First-principles data

At the DFT-LDA level, a sheet of Sn3S4Se2 (space group R3) (1 layer) (remark: doubtful) shows an E$_{vac}$ − E$_{CBM}$ of 5.35 eV.
According to EV93, an isolated sheet of TiSn$_{4}$S$_{9}$Se (space group Cm, monoclinic) (2 layers) has an E$_{vac}$ − E$_{CBM}$ of 5.28 eV.